According to LAK, zirconium tantalum carbide (ZrTa3C4) (Pm-3m, no. 221) (remark: doubtful: it includes the strain energy of another functional's geometry) has a mixing energy relative to TaC and ZrC in the Fm-3m structure of -5.374 meV/atom.